We ran LDA on Te substituting for S (site 4 of 4) in a sheet of Mo3S4Se2 (1 in 12) and found that its calculated widest gap in the density of states around EF is 1.733 eV and its calculated gap between the highest occupied and lowest unoccupied levels is 1.733 eV.
We ran HSE06@PBE on Pb2AlNbO6 (space group Pm) and found that its calculated widest gap in the density of states around EF is 3.095 eV and its calculated gap between the highest occupied and lowest unoccupied levels is 3.095 eV.
When a neutral Al interstitial in InAlPAs (space group Pmm2) (32-atom cell) is calculated with LDA, the calculated widest gap in the density of states around EF is 0.308 eV and the calculated gap between the highest occupied and lowest unoccupied levels is 0.000 eV.
We ran GGA-PBE on the point defect Va_{Ga}^0 in MgCdGa4O8 (space group F-43m) (28 atoms per supercell) and found that its calculated widest gap in the density of states around EF is 1.736 eV and its calculated gap between the highest occupied and lowest unoccupied levels is 0.000 eV.
We ran r2SCAN+D3(BJ)-ATM on the point defect Va_{S}^0 (site 3 of 5) in Zr2Sn2S7Se (space group Cm) (24 atoms per supercell) and found that its calculated widest gap in the density of states around EF is 0.571 eV and its calculated gap between the highest occupied and lowest unoccupied levels is 0.571 eV.
We ran rVV10 on Zr3TiS5Se3 (space group P3m1) and found that its calculated widest gap in the density of states around EF is 0.258 eV and its calculated gap between the highest occupied and lowest unoccupied levels is 0.258 eV.
When In2AlPAs2 (space group Cm) is calculated with PBE0, the calculated widest gap in the density of states around EF is 2.091 eV and the calculated gap between the highest occupied and lowest unoccupied levels is 2.091 eV.
As measured, BiOBr (P4/nmm) has an optical gap of 2.72 eV (powder, Kubelka-Munk plot, indirect (exponent 1/2), UV-vis diffuse reflectance). When tetragonal BiOBr (space group P4/nmm) is calculated with rSCAN, the calculated widest gap in the density of states around EF is 2.518 eV and the calculated gap between the highest occupied and lowest unoccupied levels is 2.518 eV.
When Na3NO3 (space group I4cm) is calculated with PBE0@PBE (remark: doubtful), the calculated widest gap in the density of states around EF is 3.607 eV.
When the point defect Si_{Ge}^0 (site 2 of 5) in Ge5Si11 (space group Pm) (32 atoms per supercell) is calculated with PBE0@PBE, the calculated widest gap in the density of states around EF is 1.468 eV and the calculated gap between the highest occupied and lowest unoccupied levels is 1.468 eV.
We ran B3LYP on K3Ta2NbO9 (space group P-3m1) and found that its calculated widest gap in the density of states around EF is 3.497 eV and its calculated gap between the highest occupied and lowest unoccupied levels is 3.497 eV.
When Zn8S7Se (space group P3m1) is calculated with r²SCAN, the calculated widest gap in the density of states around EF is 2.229 eV and the calculated gap between the highest occupied and lowest unoccupied levels is 2.229 eV.
Measurements on undoped ZnSe (sphalerite, F-43m) find a band gap of 2.58 eV (at Γ). We ran WC on the point defect In_{Zn} in zinc monoselenide (space group I-4m2) (12.5% In doping, -1% biaxial strain in the (001) plane) and found that its calculated widest gap in the density of states around EF is 0.612 eV and its calculated gap between the highest occupied and lowest unoccupied levels is 0.000 eV.
We ran HSE06@PBE on the point defect O_{i}^0 in AlInO3 (space group R3c) (40 atoms per supercell) and found that its calculated widest gap in the density of states around EF is 3.662 eV and its calculated gap between the highest occupied and lowest unoccupied levels is 3.662 eV.
When ScAl2N3 (space group P63mc) is calculated with r²SCAN, the calculated widest gap in the density of states around EF is 3.601 eV and the calculated gap between the highest occupied and lowest unoccupied levels is 3.601 eV.
We ran r²SCAN on SnGeSi2O8 (space group Imm2) and found that its calculated widest gap in the density of states around EF is 3.550 eV and its calculated gap between the highest occupied and lowest unoccupied levels is 3.550 eV.